{"compound": "antipolar orthorhombic Pbca ZrO₂", "system": "in-plane lattice fixed to the polar phase's (011) plane at +3% biaxial strain, most stable orientation of this phase", "method": "r2SCAN+rVV10", "average effective coordination number of Zr": 6.8, "mean bond length at Zr sites [Å]": 2.172, "average effective coordination number of O": 3.4, "mean bond length at O sites [Å]": 2.170}
{"compound": "O-deficient orthorhombic Pca2_1 ZrO₂ with uncompensated vacancies on 1.56% of the O sites", "system": "epitaxially constrained to the polar phase's +2% biaxially strained (111) plane, in its own most stable orientation, Zr₃₂O₆₃ cell", "method": "r2SCAN+rVV10", "average effective coordination number of Zr": 6.5, "mean bond length at Zr sites [Å]": 2.153, "average effective coordination number of O": 3.4, "mean bond length at O sites [Å]": 2.153}